Computed values

formula  symmetry  case  theory  specific surface energy [J/m^2]
Sc₂InS (11-20)  #160  5.3 Å thick film  r²SCAN  1.09